DFT results

At the r2SCAN level, Dy$_{3}$O$_{4}$Br (Cmcm) shows a first-neighbor distance r(Dy–O) of 2.17 Å and a first-neighbor distance r(Dy–Br) of 3.20 Å.